Computed values

RPBE//r²SCAN+rVV10 predicts that the reaction O-H* + Sn(NMe2)4 → O-Sn(NMe2)3* + HNMe2 (first ligand exchange) on hydroxylated monoclinic HfO₂ (-111) with terminal OH, bridging OH and H₂O densities of 2.3, 2.3 and 2.3 nm⁻² respectively (slab model with a 1.31 nm² lateral cell) (remark: not checked against measurements) has an adsorption energy before reaction (negative if bound) of 0.91 eV, a reaction energy (from the separated reactants to the separated products) of 0.71 eV, a reaction energy (from the separated reactants to the separated products, at the best site found) of 0.64 eV, a reaction energy (from the separated reactants to the adsorbed products, before desorption) of 0.92 eV and a desorption energy of the gaseous product of -0.21 eV.
rev-vdW-DF2 predicts that the band of the antisymmetric Si-C stretch of C bonded to four Si (mixed with the rock of SiH3 bonded to C; one mode per cell) at the reacting site after the step SiH4(g) → SiH3* + H* (at the two atoms of one dimer (bare Si and bare C)) on clean 2×1-reconstructed Si(001) surface (computational cell 2.4 nm² in area) (remark: not checked against measurements; another conformer than in r2SCAN+rVV10; the product may have lower forms) has an infrared intensity (per cell, field normal to the surface) of 0.0 km/mol.
r²SCAN+rVV10 gives the TiB₂(0001)/w-Ga₀.₆₇Sc₀.₃₃N(0001)/TiB₂(0001) junction in short circuit with Ti termination of both electrodes (film 8 cation planes thick, ordered alloy with zigzag chains of the rarer cation, AlB₂-type TiB₂ electrodes strained to fit it, single polarization domain) (remark: not checked against measurements; the electrode is strained by up to 5.3%; an interface reacted; rough, as the potential in the film isn't linear) an out-of-plane electric field in the film (negative if it opposes the polarization) of 2.0 MV/cm.
r²SCAN+rVV10 predicts that the reaction 1/2 S2(g) → S(surface) on initially bare Nb(110), after adsorbing 1.1 S per nm² (0.92 nm² cell) (remark: this method missed its lab check) has a mean reaction energy (from zero up to this coverage) of -4.43 eV.